First-principles data

formula  space group  method  ρph(300 K) along the highest-conductivity axis, with SOC [μΩ-cm]  maximum-to-minimum directional resistivity ratio including the spin-orbit interaction  Ziman resistivity ρe-ph at T = 77 K with spin-orbit coupling (SOC) [μΩ-cm]  phonon-limited temperature coefficient of resistivity α (300 K, SOC included) [% per K]  electron transport lifetime τtr at room temperature (Drude model, SOC included) [fs]  PBEsol plasma energy including spin-orbit coupling [eV]
Tl2In  P6_3/mmc  PBEsol  16.93  1.29  4.85  0.336  4.3  7.59